Calculated properties

- GaSbTe3 [P21/m]: MACE-MPA-0 (machine-learned potential) shear modulus (Hill average) 8.59 GPa, Young's modulus (Hill average) 22.78 GPa, Poisson's ratio (Hill average) 0.326, longitudinal speed of sound in a polycrystal 2.393 km/s, transverse speed of sound in a polycrystal 1.215 km/s, elastic Debye temperature 126.7 K
- RbPbI3 [Pnma]: AM05 (remark: doubtful: it includes the strain energy of another functional's geometry) energy of formation -1.06 eV/atom
- BiSBr [P2<sub>1</sub>/m, monoclinic]: rVV10 lowest optical phonon at the zone centre (negative if imaginary) 38.32 cm⁻¹
- B3 ZnO, under +2.25% shear between [001] and [110]: rigid-ion Morse (force field) energy relative to the unstrained cell 1.269 meV/atom, shear stress 1.552 GPa
- YNi<sub>3</sub>Au<sub>2</sub> [P6/mmm, hexagonal]: PBEsol (remark: without LO-TO splitting) top optical phonon 269 cm-1
- MnZn3N [P4/mmm]: r2SCAN density of states within about 0.4 eV of the Fermi level 0.334 states/eV per atom, spin polarisation near the Fermi level -8.04 %, highest zone-centre vibration of the computed cell 618.0 cm⁻¹, largest spin moment on one atom 3.319 μB
- Sn<sub>2</sub>TeSe<sub>2</sub>S<sub>4</sub> [C2, monoclinic]: rVV10 mean electron mass 0.45 m_e
- AlNbO<sub>4</sub> [F-43m, cubic]: r2SCAN (remark: doubtful) hole mass (harmonic mean over directions) 2.323 m_e